DFT results

We ran r2SCAN+rVV10 on TmTl(110) on top of Sc2Si2O7(110) (remark: this method failed a lab check: work of separation) and found that its W_sep is 1.20 J/m². When Be in place of Ge or Si at the interface of Si0.75Ge0.25 on Si(110) (1.19×10¹⁴ per cm²) is calculated with DFT-r2SCAN (remark: the alloy is an ordered stand-in), the energy difference ΔE (Ge site in the 2nd Si0.75Ge0.25 atomic plane minus main interfacial site) is 0.04 eV, the energy difference ΔE (Si site in the 2nd Si0.75Ge0.25 atomic plane minus main interfacial site) is 0.00 eV, the dopant energy on the Ge sublattice deep inside Si0.75Ge0.25, relative to the primary interface site is -0.01 eV and the dopant energy on the Si sublattice deep inside Si0.75Ge0.25, relative to the primary interface site is -0.04 eV.